DFT results

r²SCAN gives a Ge_La-N_O pair in hexagonal La2O3 in No. 164 (charge state +2, at the O site coordinated by 4 La at 2.37–2.45 Å) (remark: such values missed their lab check, which had only other elements) a ΔEB(La 3d) w.r.t. perfect bulk (initial-state approx., 1 atom, 4.8 Å from defect center) of 0.32 eV and a ΔEB(La 3d) w.r.t. perfect bulk (initial-state approx., 1 atom, 5.1 Å from defect center) of 0.31 eV.